DFT results

a Ge vacancy near the interface of SiO2 on Si0.75Ge0.25(001) strained to Si, 7.7 Å into the Si0.75Ge0.25 from interface 1, at a site bonded to 1 Ge + 3 Si by TASK (remark: one site in one model; one charge is only metastable; the same calculation in HSE06 missed its lab check) => thermodynamic charge transition level ε(+1/0) referenced to the Si₀.₇₅Ge₀.₂₅ valence band maximum -0.20 eV